Calculated properties

formula	space group	functional	result	expt.
Bi2 Ir1 Mn1 O8	Cmmm, #65	r2SCAN+U	mean Bader basin volume (Bi) 14.5 Å³; mean Bader basin volume (Mn) 8.9 Å³; mean Bader basin volume (Ir) 12.0 Å³; mean Bader basin volume (O) 12.8 Å³	-
Hf1 Sc5 Zn4	P4/mmm, #123	r2SCAN	interband ε2 (3 eV) 11; interband ε2 (5 eV) 6.4	-
MgZr2	I4/mmm	r2SCAN	field gradient Vzz (Mg) -1.61 ×10²¹ V/m²; field gradient's asymmetry (Mg) 0.00; quadrupole coupling size (Mg) 7.76 MHz; highest NQR line (Mg) 2.33 MHz; field gradient Vzz (Zr) -2.03 ×10²¹ V/m²; field gradient's asymmetry (Zr) 0.00	-
Au3 F12 La1	R3̄c, #167	r2SCAN shifted to the HSE06 gap	refractive index at long wavelengths 1.63; electronic permittivity 2.67; refractive index at 589 nm 1.66; birefringence at long wavelengths 0.147; birefringence at 589 nm 0.159; Abbe number 41	-
Cu1 F6 Hf1	Fm3̄m, #225	r2SCAN	energy above hull 49 meV/atom; cohesive energy 5.13 eV/atom; density 4.60 g/cm³; formation energy with spin-orbit coupling -3.184 eV/atom	-
Cu1 Nb1 Pd4	C2/m, #12	r2SCAN	states at the Fermi level 0.48 per eV per atom	-
Ba3MoO6	C2/m	r2SCAN	energy above hull 26 meV/atom; cohesive energy 5.66 eV/atom; density 5.95 g/cm³	-
PdH	Fm-3m	r2SCAN	unscreened plasma energy of free electrons 6.76 eV; lowest plasmon 16.34 eV; interband onset 0.78 eV; plasmonic quality −ε1/ε2 at 633 nm 0.60; sunlight absorbed by an opaque piece 37 %; daylight through a 10 nm film 43 %	-
CsZn4(BO3)3	P2/c	r2SCAN	electron mass (at 10° from [101]) 0.51 m_e; electron mass (across that direction) 0.45 m_e	-
Fe13 Pr6 Tl1	I4/mcm, #140	r2SCAN	nearest neighbours (Fe–Fe) 2.43 Å; nearest neighbours (Pr–Fe) 3.11 Å; nearest neighbours (Pr–Tl) 3.41 Å	-
rock-salt cadmium oxide	-	r2SCAN	bulk over shear modulus 2.79; longitudinal sound speed 5.19 km/s; transverse sound speed 2.56 km/s; mean sound speed 2.87 km/s; Debye temperature 363 K; minimum lattice thermal conductivity 1.0 W/(m K)	Debye temperature 450 K
Ni2RhCu5	C2/m	r2SCAN	plasma frequency 3.13 eV; rms Fermi velocity 2.13 ×10⁵ m/s; resistivity times mean free path 13.2 ×10⁻¹⁶ Ω m²; lowest plasma frequency 2.67 eV; highest plasma frequency 3.53 eV; resistivity times mean free path along best axis 10.1 ×10⁻¹⁶ Ω m²	-